Calculated properties

We ran r²SCAN+rVV10 on rev-vdW-DF2 geometries on an ordered monolayer of the sulfonic acid C4H10O3S (R-SO3H → RSO3* + ½ H2, R = butyl) on pristine (111) facet of Al (coverage 4.84 molecules nm⁻², 1 per surface cell) (remark: not checked against measurements) and found that its φ (uncoated substrate) is 4.21 eV.